Simulation summary

## SrRh2Be4P2 in P4/mmm, element: Rh
r2SCAN, with a core hole results
average Rh 3d5/2 core-electron binding energy (CEBE) in the core-hole approach: 307.48 eV
largest Rh 3d5/2 core-level shift between any two sites: 0.77 eV

## In2LiSe3I in Cm
r2SCAN+rVV10 results
V/N: 29.6 Å^3/atom